With transition-state theory on optB88-vdW//r2SCAN+rVV10, we obtain for the reaction Si2Cl6 → Si(SiCl3)Cl2* + Cl* at a full inhibitor layer of butanethiol (bound by BuSH → C4H9S* + ½ H2; 6.1 per nm²) on clean W(110) surface (1.48 nm² cell, gas at 10 Pa) (remark: not checked against measurements; from a constrained structure, not a true saddle; the inhibitors move aside, over an unknown barrier; with estimated vibrations) a Arrhenius activation energy of the reaction from the adsorbed state (400 °C) of 3.26 eV, a log10 of the rate constant of the reaction from the adsorbed state in s⁻¹ (400 °C) of -12.0 and a log10 of the reaction probability per collision (400 °C) of -26.3.
Calculations on the reaction [C6H5N]H* + Ru(EtCp)2 → [C6H5N]Ru(EtCp)* + EtCpH (Ru(EtCp)2 = bis(ethylcyclopentadienyl)ruthenium) at a full inhibitor layer of aniline (bound by aniline + OH* → C6H6N* + H2O; 4.3 per nm²), less one molecule per cell, on a-InGaZnO4 (6.9 OH/nm²) (1.16 nm² cell, gas at 10 Pa) with transition-state theory on r2SCAN+rVV10 (remark: not checked against measurements; a higher saddle may lie on the way; crowded by its periodic images; one patch of a glass that a learned potential made; the slab has a lower form; with estimated vibrations) yield a log10 of the net rate per site in s⁻¹, ignoring competing reactions (150 °C) of -41.9, a log10 of the net rate per site in s⁻¹, ignoring competing reactions (250 °C) of -34.2 and a log10 of the net rate per site in s⁻¹, ignoring competing reactions (350 °C) of -29.0.
With transition-state theory on optB88-vdW//r2SCAN+rVV10, we obtain for the reaction O-H* + Ru(acac)3 → O-Ru(acac)2* + Hacac (Ru(acac)3 = tris(acetylacetonato)ruthenium) at a full inhibitor layer of acetic acid (bound by AcOH + OH* → C2H3O2* + H2O; 0.7 per nm²) on methylated amorphous SiO2 (a model of SiOCH), with 2.8 Si-CH3 and 1.4 OH per nm² (1.45 nm² cell, gas at 10 Pa) (remark: not checked against measurements; one patch of a glass that a learned potential made; the slab may have a lower form; with estimated vibrations) a log10 of the rate constant of desorption of the gaseous product in s⁻¹ (250 °C) of 6.1.
Calculations on bis(cyclopentadienyl)dimethylhafnium adsorbed on a full inhibitor layer of trimethoxy(propyl)silane (bound by Si(nPr)(OMe)3 → SiC6H15O3* + ½ H2; 1.9 per nm²), less one molecule per cell, on clean Ru(0001) surface (1.57 nm² cell, gas at 10 Pa) with transition-state theory on rev-vdW-DF2//r2SCAN+rVV10 (remark: not checked against measurements; with estimated vibrations) yield a log10 of the equilibrium fractional coverage by the intact molecule, ignoring reactions (250 °C) of -1.5.
With transition-state theory on optB88-vdW//r2SCAN+rVV10, we obtain for the reaction MoCl5 → MoCl4* + Cl* at a full inhibitor layer of (dimethylamino)trimethylsilane (bound by SiMe3(NMe2) → SiC5H14N* + ½ H2; 1.9 per nm²) on clean Cu(110) surface (1.08 nm² cell, gas at 10 Pa) (remark: not checked against measurements; an unconfirmed saddle; the inhibitors move aside, over an unknown barrier; the product can fall back, so it assumes a further step that takes 1 s; with estimated vibrations) a log10 of the net rate per site in s⁻¹, ignoring competing reactions (250 °C) of 2.4, a log10 of the net rate per site in s⁻¹, ignoring competing reactions (400 °C) of 2.0 and a log10 of the net rate per site in s⁻¹, ignoring competing reactions (550 °C) of 1.8.
With transition-state theory on HSE06-D3(BJ)//r2SCAN+rVV10, we obtain for HfCl4 adsorbed on a full inhibitor layer of (dimethylamino)trimethylsilane (bound by SiMe3(NMe2) + H* → SiC3H9* + C2H7N; 3.3 per nm²), less one molecule per cell, on Si0.5Ge0.5(100) terminated with OH on the Si atom and H on the Ge atom of every dimer, on alternate sides of the row (1.22 nm² cell) (remark: not checked against measurements; one random arrangement of the alloy; with estimated vibrations) a Arrhenius activation energy of molecular desorption (250 °C) of 1.26 eV, a log10 of the rate constant of molecular desorption in s⁻¹ (150 °C) of 2.8, a log10 of the rate constant of molecular desorption in s⁻¹ (250 °C) of 5.7 and a log10 of the rate constant of molecular desorption in s⁻¹ (350 °C) of 7.7.
Calculations on the reaction C4H7O* + H2O → butanal + OH* at a full inhibitor layer of butanal (bound by butanal → C4H7O* + ½ H2; 5.6 per nm²) on bare TiN(100) (1.78 nm² cell) with rev-vdW-DF2//r2SCAN+rVV10 (remark: r2SCAN+rVV10 missed its lab check on layers' densities and losses) yield a transition-state energy (relative to the separated reactants) of -0.31 eV and a reaction energy (from the separated reactants to the separated products, with the surface annealed) of -0.22 eV.
With transition-state theory on rev-vdW-DF2//r2SCAN+rVV10, we obtain for the reaction N-H* + Ru(tmm)(CO)3 → N-Ru(CO)3(tmm·H)* (Ru(tmm)(CO)3 = tricarbonyl(trimethylenemethane)ruthenium) at a full inhibitor layer of octylphosphonic acid (bound by OctPO3H2 + NH2* → PC8H18O3* + NH3; 4.3 per nm²), less one molecule per cell, on NH2/NH-terminated amorphous Si3N4 (4.3 NH2/nm², 4.3 NH/nm²) (1.16 nm² cell, gas at 10 Pa) (remark: not checked against measurements; a lower path may exist; energies may be too low, as the slab itself rearranged; from a constrained structure, not a true saddle; its edge-sharing tetrahedra may be unusually reactive; one patch of a glass that a learned potential made; the reference layer relaxed to a lower form; the slab has a lower form; with estimated vibrations) a log10 of the rate constant of the reaction from the adsorbed state in s⁻¹ (250 °C) of -43.7.
With transition-state theory on optB88-vdW//r2SCAN+rVV10, we obtain for the reaction O-H* + Hf(NEtMe)4 → O-Hf(NEtMe)3* + HNEtMe (Hf(NEtMe)4 = tetrakis(ethylmethylamido)hafnium) at a full inhibitor layer of (dimethylamino)trimethylsilane (bound by SiMe3(NMe2) + H* → SiC3H9* + C2H7N; 2.5 per nm²) on amorphous HfO2 with 6.7 OH per nm² (1.19 nm² cell, gas at 10 Pa) (remark: not checked against measurements; a surface atom is drawn up, over an unknown barrier; one patch of a glass that a learned potential made; other bonds change too; with estimated vibrations) a log10 of the rate constant of desorption of the gaseous product in s⁻¹ (250 °C) of 9.4.
With transition-state theory on optB88-vdW//r2SCAN+rVV10, we obtain for tricarbonyl(trimethylenemethane)ruthenium adsorbed on a full inhibitor layer of butylphosphonic acid (bound by BuPO3H2 + OH* → PC4H10O3* + H2O; 3.8 per nm²) on disordered RuO2 layer on Ru(0001), with 3.8 OH per nm² (a model of ruthenium's native oxide) (1.57 nm² cell, gas at 10 Pa) (remark: not checked against measurements; its electronic state is in doubt; one patch of a glass that a learned potential made; with estimated vibrations) a log10 of the equilibrium fractional coverage by the intact molecule, ignoring reactions (250 °C) of -6.1.
With transition-state theory on optB88-vdW//r2SCAN+rVV10, we obtain for the reaction Hf(NMe2)4 → C8H23HfN4* + H* (by C-H scission; Hf(NMe2)4 = tetrakis(dimethylamido)hafnium) at a full inhibitor layer of butanethiol (bound by BuSH → C4H9S* + H*; 4.4 per nm²), less one molecule per cell, on clean NiSi(010) facet (space group No. 62 in the Pnma setting, shortest lattice vector b) (1.13 nm² cell, gas at 10 Pa) (remark: not checked against measurements; a product has no bond to the surface, and might desorb; assumes that the H is carried off; crowded by its periodic images; the inhibitors move aside, over an unknown barrier; the reference layer relaxed to a lower form; the slab has a lower form; with estimated vibrations) a log10 of the net rate per site in s⁻¹, ignoring competing reactions (150 °C) of -20.2, a log10 of the net rate per site in s⁻¹, ignoring competing reactions (250 °C) of -17.9 and a log10 of the net rate per site in s⁻¹, ignoring competing reactions (350 °C) of -16.3.
Calculations on the reaction O-[C3H9Si]* + InMe3 → O-InMe2* + [C3H9Si]Me (InMe3 = trimethylindium) at a full inhibitor layer of (dimethylamino)trimethylsilane (bound by SiMe3(NMe2) + H* → SiC3H9* + C2H7N; 2.7 per nm²), less one molecule per cell, on amorphous Al2O3 with 7.2 OH per nm² (1.11 nm² cell, gas at 10 Pa) with transition-state theory on rev-vdW-DF2//r2SCAN+rVV10 (remark: not checked against measurements; one patch of a glass that a learned potential made; the slab has a lower form; with estimated vibrations) yield a log10 of the rate constant of the reaction from the adsorbed state in s⁻¹ (250 °C) of -17.5.
With transition-state theory on optB88-vdW//r2SCAN+rVV10, we obtain for the reaction Ru(cymene)(chd) → Ru(cymene)* + chd* (Ru(cymene)(chd) = (1,3-cyclohexadiene)(p-cymene)ruthenium) on clean Co(0001) surface (1.47 nm² cell, gas at 10 Pa) (remark: r2SCAN+rVV10 missed its lab check on sticking probabilities; a lower, reacted state exists) a log10 of the net rate per site in s⁻¹, ignoring competing reactions (150 °C) of 3.2, a log10 of the net rate per site in s⁻¹, ignoring competing reactions (250 °C) of 2.6, a log10 of the net rate per site in s⁻¹, ignoring competing reactions (350 °C) of 2.0 and a log10 of the net rate per site in s⁻¹, ignoring competing reactions (450 °C) of 1.7.
With transition-state theory on optB88-vdW//r2SCAN+rVV10, we obtain for the reaction Ru(tmm)(CO)3 → Ru(CO)3* + tmm* (Ru(tmm)(CO)3 = tricarbonyl(trimethylenemethane)ruthenium) on bare (110) face of NiAl (0.92 nm² cell, gas at 10 Pa) (remark: r2SCAN+rVV10 missed its lab check on sticking probabilities; a higher saddle may lie on the way; the adsorbed molecule has a nearly broken bond; the product can fall back, so it assumes a further step that takes 1 s; the saddle covers only part of the step; the saddle may be that of another motion) a log10 of the net rate per site in s⁻¹, ignoring competing reactions (150 °C) of 4.2, a log10 of the net rate per site in s⁻¹, ignoring competing reactions (250 °C) of 3.4, a log10 of the net rate per site in s⁻¹, ignoring competing reactions (350 °C) of 0.8 and a log10 of the net rate per site in s⁻¹, ignoring competing reactions (450 °C) of -1.0.
Calculations on TiCl4 adsorbed on a full inhibitor layer of (dimethylamino)trimethylsilane (bound by SiMe3(NMe2) + H* → SiC3H9* + C2H7N; 3.4 per nm²) on a-TiO2 (4.1 OH/nm²) (1.46 nm² cell, gas at 10 Pa) with transition-state theory on optB88-vdW//r2SCAN+rVV10 (remark: not checked against measurements; one patch of a glass that a learned potential made; with estimated vibrations) yield a log10 of the equilibrium fractional coverage by the intact molecule, ignoring reactions (250 °C) of -5.0.
Calculations on H2 adsorbed on amorphous Ta2O5 with 4.7 OH per nm², carrying the product of O-H* + Ru(acac)3 → O-Ru(acac)2* + Hacac (1.27 nm² cell, gas at 10 Pa) with transition-state theory on HSE06-D3(BJ)//r2SCAN+rVV10 (remark: not checked against measurements; a structure isn't fully relaxed; one patch of a glass that a learned potential made; the slab has a lower form) yield a log10 of the equilibrium fractional coverage by the intact molecule, ignoring reactions (250 °C) of -4.0.